Calculated properties

At the r²SCAN level, Sr2CaMoO6 [Pmmn] shows a crystallographic density Dx of 4.76 g/cm³, a signed distance to the hull of all other phases (positive above) of 63 meV atom⁻¹ and a crystal binding energy relative to isolated atoms of 5.70 eV atom⁻¹.

At the r2SCAN+U level, F12K2Mn3 [R-3m] shows a crystallographic density Dx of 3.23 g/cm³ and a signed distance to the hull of all other phases (positive above) of 27 meV atom⁻¹.

At the r2SCAN+rVV10 level, CsNaTe [P4/nmm] shows a crystallographic density Dx of 3.97 g/cm³, a signed distance to the hull of all other phases (positive above) of -51 meV atom⁻¹ and a crystal binding energy relative to isolated atoms of 2.71 eV atom⁻¹.

At the r2SCAN+rVV10 level, Cl6Cs2NiSn [Fm-3m] shows a ΔHf of -1.68 eV atom⁻¹.